Calculated properties

At the mBJ level, Ca3GeSe4 [R3m] shows a computed mBJ band gap of 1.15 eV. According to mBJ, LiClF$_2$ [C2] has a computed mBJ band gap of 5.36 eV. According to mBJ, HBO2 [Cc] has a computed mBJ band gap of 9.73 eV.